{"formula": "trigonal Ir3Sn2Bi2 intermetallic", "sg": "#164", "xc": "r2SCAN", "calculated density [g/cc]": 13.00, "ΔE vs. competing phases [meV atom⁻¹]": 91, "cohesive energy per atom [eV per atom]": 4.68, "DOS(E_F) [per eV per atom]": 0.57}